First-principles data

With SevenNet-l3i5 (machine-learned potential), we obtain for the cadmium aluminum tin oxide CdAl2SnO6 (P-6m2) a lowest q = 0 optical phonon frequency ν_opt (minus sign if imaginary) of -242.7 cm^-1.

With GFN1-xTB (tight binding), we obtain for the gallium aluminum arsenide Ga5AlAs6 (C222) a lowest q = 0 optical phonon frequency ν_opt (minus sign if imaginary) of 58.71 cm^-1.

With PET-OMAD-S (machine-learned potential), we obtain for LiBe2SiGe (P4/nmm) a lowest q = 0 optical phonon frequency ν_opt (minus sign if imaginary) of 86.97 cm^-1.

Calculations on tetragonal rutile tin(IV) oxide with SCAN yield a lowest q = 0 optical phonon frequency ν_opt (minus sign if imaginary) of 127.5 cm^-1.

Calculations on B3As2Sb (P3m1) (-1.6% uniaxial strain along [0001]) with GGA-PBEsol yield a lowest q = 0 optical phonon frequency ν_opt (minus sign if imaginary) of 96.76 cm^-1, an average high-frequency dielectric constant of 10.47 and a zero-frequency electronic refractive index (directional average) of 3.236.

Calculations on Co3Ni4Sn4 (P3m1) with MACE-MPA-0 (machine-learned potential) yield a lowest q = 0 optical phonon frequency ν_opt (minus sign if imaginary) of 43.02 cm^-1.

With PET-OMat-S (machine-learned potential), we obtain for PdSb4 (Ccce) a lowest q = 0 optical phonon frequency ν_opt (minus sign if imaginary) of 40.52 cm^-1.

With r²SCAN, we obtain for CdSiNSb (P3m1) a lowest q = 0 optical phonon frequency ν_opt (minus sign if imaginary) of 69.80 cm^-1.